Simulation summary

Q: What does RPBE on r2SCAN geometries give for Rh on Ni's site in amorphous Ni60Nb40 (mean over sites) (remark: not checked against measurements; a learned potential made the glass; only 2 sites gave a value; sites were chosen for an easy hop of the host's atom)?
A: The attractive interaction energy with a neighbouring Ni vacancy (negative if repulsive) is 0.12 eV and the migration barrier into a neighboring Ni vacancy is 0.23 eV.

Task: estimate the ωB97M-V//r2SCAN+rVV10 result for the reaction Mo(CO)6 → Mo(CO)5* + CO at a full inhibitor layer of butylamine (bound by BuNH2 + OH* → C4H10N* + H2O; 3.6 per nm²) on amorphous Al2O3 with 7.2 OH per nm² (1.11 nm² cell) (remark: not checked against measurements; one patch of a glass that a learned potential made; the slab has a lower form).
Answer: reaction energy to the adsorbed products, relative to the separated reactants 0.55 eV

Task: estimate the harmonic transition-state theory on r2SCAN+rVV10//rev-vdW-DF2 result for adsorbed Ti(CH3)Cl3 + adsorbed H → adsorbed Ti(CH3)Cl2 + adsorbed HCl on Si-terminated C54-TiSi2(111) (remark: the same calculation in rev-vdW-DF2 missed its lab check on barriers; a pose that displaces a surface atom is lower).
Answer: log10 of the backward rate constant in site⁻¹ s⁻¹ at 300 °C and unit coverages 10.4

Task: estimate the HSE06 on r2SCAN geometries result for a Ga atom (bonded to 4 O; 3.10 Å from the defect) at interstitial H (charge -1; as a hydroxyl; nearest metals Zn at 2.5 Å, In at 2.6 Å, Ga at 2.6 Å, Zn at 2.6 Å and Zn at 2.7 Å) in In-Ga-Zn oxide (amorphous, 2:1:2 metal atomic ratio) (remark: such values missed their lab check; a learned potential made the glass; it may ionize in a larger cell; metals trap two of the electrons, and in HSE06 such forms are almost never as stable as charge +1; the sign means little, as η is near 1).
Answer: ⁷¹Ga QCC (C_Q) -14.2 MHz

Task: estimate the ωB97M-V/C-PCM//B3LYP-D4 result for the aqueous cleavage of the Hf-O bond of Hf(OH)3-OZr(OH)3 (a cluster model of doped or mixed HfO2) by OH⁻ (3 further explicit waters, etchant at 1 mol/L, hydrolysis) (remark: this method missed its lab check; the change with temperature is unreliable; the metal has fewer neighbors than in many solids, so may react far more easily than its film; the metal may hold too few waters; ωB97M-V's barriers on metals are below measured ones; forms with a further bridge, which can be much lower, were left out).
Answer: lg(k/s⁻¹) per bond from Eyring theory at 80 °C and c(etchant) = 1 mol/L 3.3

Q: What does HSE06 on r2SCAN geometries give for an In atom (bonded to 5 O; 3.90 Å from the defect) at an O vacancy holding two H (charge 0; as two H on metals; the missing O was bonded to 1 In and 2 Ga; nearest metals Ga at 1.8 Å, In at 2.2 Å, Ga at 2.5 Å, Ga at 2.9 Å and Ga at 3.5 Å) in indium gallium oxide (amorphous, 3 In per 1 Ga) (remark: such values missed their lab check, which had only other elements; a learned potential made the glass)?
A: The ¹¹⁵In quadrupolar coupling constant C_Q is 278 MHz.

Q: What does r2SCAN+rVV10 give for a gain peak (mostly the antisymmetric stretch of H bonded to two Ga) in the infrared difference spectrum (after less before, reacting groups only, field normal to the surface, 20 cm-1 line width) of the step H2(g) → H* + H* (at an adatom and the nearest rest atom (bare Ga and bare Ga)) on clean GaN(0001)-2×2 with Ga adatoms (simulation cell of 1.0 nm²) (remark: not checked against measurements; the product may have lower forms)?
A: The per-cell gain in infrared absorption intensity, given as that of one equally tall line is 11 km/mol.

Task: estimate the r2SCAN+rVV10 result for a single Au adatom on suspended single-layer 1H-MoS2 containing one S vacancy in its upper face, at 6% biaxial tension (transition state for permeation through the layer) (remark: the highest hop lies on one face, not in the crossing).
Answer: sheet distortion energy (E_dist) 0.09 eV

Task: estimate the ωB97M-V//r2SCAN+rVV10 result for the ligand transfer Cl* + Al(CH3)3 → CH3* + AlCl(CH3)2, which hands CH3 to a top Zn atom (originally bonded to 4 Cl) on δ-ZnCl2(100) (1.82 nm² cell) (remark: r2SCAN+rVV10 missed its lab check on barriers).
Answer: E_a from the adsorbed state 0.39 eV, relative energy of the transition state, with the separated reactants as zero -0.14 eV, E_TS − E_intermediate for the reverse step 0.04 eV and overall energy barrier, desorption included (largest energy rise from any state to any later state) 0.97 eV

Task: estimate the r2SCAN+rVV10 result for the reaction [C2H5O]* + HfCp(NMe2)3 → NMe2* + [C2H5O]Hf(C5H5)(NMe2)2 (HfCp(NMe2)3 = (cyclopentadienyl)tris(dimethylamido)hafnium) at a full inhibitor layer of ethanol (bound by EtOH + OH* → C2H5O* + H2O; 5.9 per nm²) on amorphous HfO2 with 6.7 OH per nm² (1.19 nm² cell) (remark: not checked against measurements; a higher saddle may lie on the way; from a constrained structure, not a true saddle; one patch of a glass that a learned potential made; the constraint may raise the top).
Answer: transition-state level, with the zero of energy at the separated reactants 2.41 eV and activation barrier relative to the adsorbed state 3.19 eV

Task: estimate the scalar-relativistic r2SCAN result for a free pair of neutral phosphorus and chlorine atoms (lowest-energy spin-unrestricted solution found).
Answer: 2M_S at R = 0.9 Å 2, 2M_S at R = 1 Å 2, 2M_S at R = 1.1 Å 2, 2M_S at R = 1.2 Å 2, 2M_S at R = 1.3 Å 2 and 2M_S at R = 1.4 Å 2

Q: What does r2SCAN+rVV10 give for Sn/1H-WS2 monolayer with one upper-face S monovacancy (one Sn atom, no substrate) (transition state for permeation through the layer)?
A: The sheet distortion energy (E_dist) is 8.29 eV.